According to DFT (r2SCAN), YRuGa₃ [Pm3̄m] has a lowest energy change on exchanging the positions of two dissimilar atoms of 1.91 eV.